| Formula | Space group | System | Method | Remark | Result |
|---|---|---|---|---|---|
| 4H-SiC | P63mc | Os on Si's site, 4H polytype, charge -1, spin 1/2, on the hexagonal site of Si, about Cs symmetry, nucleus: C with 3 Si at 1.85 to 1.88 Å and 1 Os at 2.00 Å, 2.0 Å from the atom with the most spin, mean of 2 alike | DFT-HSE06 | - | isotropic ¹³C hyperfine coupling constant -9.34 MHz; dipolar part of the ¹³C hyperfine interaction, (A∥ − A_iso)/2 2.85 MHz; Voronoi spin population of the atom 0.037 electrons; site-projected net spin of s character (PAW sphere) -0.001 electrons; p contribution to the site's PAW-sphere spin magnetisation 0.004 electrons |
| diamond (carbon) | - | substitutional Be impurity, charge 0, spin 1, about Cs symmetry, nucleus: C with 4 C at 1.53 to 1.55 Å, 2.41 Å from the atom with the most spin, mean of 6 alike | r2SCAN on HSE06 geometries | in a test radical the isotropic part was over 25% off the all-electron value | isotropic ¹³C hyperfine coupling constant 10.0 MHz; dipolar part of the ¹³C hyperfine interaction, (A∥ − A_iso)/2 2.70 MHz |